Simulation summary

O7P2Sn (P-1), oxygen-site arsenic (site 5 of 7), 1 in every 28 substituted / GGA-PBE / mean distance between the dopant and the closest atom: 2.277 Å / volumetric strain based on volume per atom: 2.657 %